We ran DFT (PBEsol) on Cl at the Te position (Cl_Te) in triclinic Ag₂ZnSnS₃Te (P1, triclinic) (1 in every 5 substituted) and found that its substitution energy is -0.87 eV.

When the neutral Zr self-interstitial (Zrᵢ) in monoclinic tin zirconium molybdenum sulfide (SnZr₂MoS₈) (C2/m, monoclinic) (simulation box of 24 atoms) is calculated with TPSS, the density of states within about 0.4 eV of the Fermi energy is 0.410 states/eV per atom.

We ran SCAN on Bi at the Co position (Bi_Co) in delafossite PdCoO₂ (R3̄m, rhombohedral) (dopant: Bi, 14.3%) and found that its density of states within about 0.4 eV of the Fermi energy is 0.332 states/eV per atom.

We ran DFT (PBEsol) on the (110) facet of tetragonal Ti-W-Al compound Ti₂WAl (P4/mmm, tetragonal) (4.6-Å-thick slab) and found that its theoretical energy gap is 0.00 eV.

We ran optB88-vdW on Pb at the In position (Pb_In) (site 1 of 4) in monoclinic In₄Al₃As₆Sb (Cm, monoclinic) (1 in every 12 substituted) (remark: doubtful: it includes the strain energy of another functional's geometry) and found that its substitution energy is 1.22 eV.

We ran DFT (PBEsol) on triclinic ScAlGa₂Nb₄O₁₆ (P1, triclinic) and found that its conduction-band effective mass is 1.85 mₑ.

We ran SOGGA on neutral Pt on the Ga site (Pt_Ga) (4-fold site) in tetragonal La-Pt-Ga-Al compound La₂Pt₄Ga₃Al (P4̄m2, tetragonal) (30-atom simulation cell, with respect to the elemental phases) (remark: doubtful: it includes the strain energy of another functional's geometry) and found that its defect formation enthalpy ΔHf is 0.71 eV.

We ran r2SCAN meta-GGA on Sc at the Nb position (Sc_Nb) (6-fold site) in triclinic NbSeO₅ (P1, triclinic) (1 in every 4 substituted) and found that its substitution energy is 0.50 eV.

We ran DFT (PBEsol) on the (010) facet of monoclinic iridium phosphide (IrP₂) (P2₁/c, monoclinic) (14.5-Å-thick slab) and found that its electron work function is 5.09 eV.

We ran r2SCAN+D3(BJ) on a sheet of KC2N5H4O6 (P1) (2 layers) and found that its cleavage energy is 0.56 J/m2.

We ran HSE06 hybrid DFT on Te substituting for Se (site 2 of 3) in Ba2GeSe4 (P21/m) (1 in 16) and found that its theoretical widest gap in the density of states around EF is 2.305 eV and its theoretical highest occupied to lowest unoccupied eigenvalue gap is 2.305 eV.

We ran DFT-LDA on S at the O position (S_O) in rhombohedral Zr₆NO (R32, rhombohedral) (1 in every 4 substituted) and found that its density of states within about 0.4 eV of the Fermi energy is 0.744 states/eV per atom.